Simulation summary

epitaxial Nb monolayer with the in-plane lattice constant of its Ta(110) substrate / r²SCAN+rVV10 (remark: the added element's arrangement is assumed) / first moment of the d-projected DOS of top-layer Nb, relative to the Fermi level 0.98 eV
clean (0001) face of Al₂O₃ in the alpha phase, surface Al atom (bonded to 5 O; 1.6 Å below the adsorbate-free surface's top heavy atom) beside reacted NbCl5 (split into Cl4Nb (on Al and O) and Cl (on Al)), surface coverage 0.73 nm⁻² / PBEsol ΔSCF on r²SCAN+rVV10 geometries (remark: its lab check passed, but had no case like this; its calibration, in a metal, may not carry over; other products may be lower) / aluminum 2p3/2 ionisation energy referred to the adsorbate-free surface's vacuum level after calibration against a single measured line 79.09 eV
Si_3≡C• defect near the interface of SiO₂ on the polar faces of 4H-SiC, 1.0 Å into the 4H-SiC from its (0001̄) carbon-face interface with SiO₂ (interface 2) / HISS (remark: one site in one model; the same calculation in HSE06 failed its lab check) / 0/-1 CTL referenced to the 4H-SiC VBM 2.20 eV
gas-phase dissociative electron attachment e⁻ + Cu(thd) → Cu + thd⁻, thd: 2,2,6,6-tetramethyl-3,5-heptanedionato / r²SCAN-D4//ωB97X-D3(BJ) (remark: not checked against measurements) / thermochemical threshold at 0 K 0.70 eV
cubic rhodium metal in Fm3̄m, substitutional Se dopant / DFT (r2SCAN) / ΔV_rel, 216-site supercell 2.8 Å³ / shortest defect–Rh distance 2.71 Å / net atomic charge of the Se defect atom from Bader analysis -0.11 e
an isolated pair of neutral Sb and Hg atoms, lowest electronic state found, relative to the separate atoms / scalar-relativistic ωB97M-V (remark: not checked against measurements) / interatomic potential at 0.4 Å 8793.7 eV / interatomic potential at 0.45 Å 6149.7 eV / interatomic potential at 0.5 Å 4456.7 eV / interatomic potential at 0.6 Å 2508.2 eV / interatomic potential at 0.7 Å 1455.4 eV / interatomic potential at 0.8 Å 871.8 eV
amorphous Si3N4 with 4.3 NH2 and 4.3 NH per nm², MoO2Cl2 adsorbed on a full inhibitor layer of acetic acid (bound by AcOH + NH2* → C2H3O2* + NH3; 4.3 per nm²), 1.16 nm² cell / rev-vdW-DF2//r²SCAN+rVV10 (remark: not checked against measurements; one patch of a glass that a learned potential made; the slab has a lower form) / molecular ΔE_ads (negative for binding) -0.78 eV
aqueous cleavage of the Si-N bond of SiF-NH at a corner of the cage Si4(NH)6, whose other corners bear H (a cluster model of silicon nitride) by acid hydrolysis with H3O⁺, associative pathway, 3 additional explicit waters, etchant concentration 1 mol/L / PBE0-D3(BJ)/SMD//B3LYP-D4 (remark: this method missed its lab check) / G(reactant complex) − G(separated reactants) at 25 °C -7.4 kJ/mol / G_rel of the 1st TS (forming Si–O bond, 25 °C, zero at separated reactants) 12.9 kJ/mol / G(adduct intermediate) − G(separated reactants) at 25 °C -23.3 kJ/mol / G(TS2) − ΣG(isolated reactants) for Si–N bond breaking with 3 H transfers at 25 °C -20.0 kJ/mol / G_rel of the product complex (25 °C, reference: infinitely separated reactants) -126.5 kJ/mol